## Li2HgGeS3Se (Cc)
SevenNet-0 (machine-learned potential) results
Voigt–Reuss–Hill shear modulus: 12.22 GPa
Young's modulus (Voigt–Reuss–Hill average): 32.09 GPa
maximum phonon frequency at Γ (simulation cell): 383.7 cm^-1
energy relative to the Cm ordering: 5.474 meV atom⁻¹
VRH Poisson's ratio: 0.313
longitudinal wave velocity of the polycrystalline aggregate: 3.296 km/s

## CsNa2AgO2 (I4/mmm)
MACE-MPA-0 (machine-learned potential) results
Voigt–Reuss–Hill shear modulus: 8.74 GPa
Young's modulus (Voigt–Reuss–Hill average): 23.95 GPa
C11: 43.47 GPa
C12: 22.92 GPa
C13: 24.12 GPa
C33: 49.22 GPa

## NaLuTe2 (R-3m)
PBEsol results
Voigt–Reuss–Hill shear modulus: 20.70 GPa
Young's modulus (Voigt–Reuss–Hill average): 51.42 GPa
C11: 70.86 GPa
C12: 18.41 GPa
C13: 19.51 GPa

## CdGaAsSe (R3m), at the lattice parameters of CdGaSbSe
PET-OMat-S (machine-learned potential) results
Voigt–Reuss–Hill shear modulus: 22.56 GPa
Young's modulus (Voigt–Reuss–Hill average): 52.91 GPa
C11: 55.53 GPa
C12: 10.18 GPa
C13: 10.10 GPa
C33: 72.35 GPa